Q: What does r2SCAN give for Zr substituting for C in Si2CN4 [Aea2, No. 41] (remark: this charge state isn't settled)?
A: The shortest Zr–N bond length, q = -1 is 1.90 Å, the displacement of Zr from the lattice site in charge state -1 is 1.42 Å, the shortest Zr–N bond length, q = -2 is 1.91 Å, the displacement of Zr from the lattice site in charge state -2 is 1.83 Å, the shortest Zr–N bond length, q = -4 is 1.92 Å and the displacement of Zr from the lattice site in charge state -4 is 1.54 Å.